Simulation summary

crystal & space group & case & theory & remark & result \\
\hline
W$_{3}$GeSi$_{5}$ & Fmm2 & (100)-oriented surface, slab thickness = 9.1 Å & DFT (PBEsol) & - & vacuum work function 4.4 eV \\
Si$_{6}$CGe$_{5}$ & Cm & Al at the Si position (site 3 of 6), on 1 of 18 sublattice sites & DFT (PBE) & doubtful: it includes the strain energy of another functional's geometry & ΔE$_{sub}$ 0.3 eV \\
greenockite (CdS) & - & Bi at the S position, on 1 of 18 sublattice sites & r2SCAN+rVV10 & - & total magnetic moment per cell 1 μ_B; largest single-site spin moment (m$_{max}$) 0.208 μ_B \\
SnSi$_{2}$ & I4$_{1}$/amd & (101)-oriented surface, 4.0-Å-thick slab passivated with hydrogen & DFT (PBEsol) & - & ionization potential (IP) 4.7 eV \\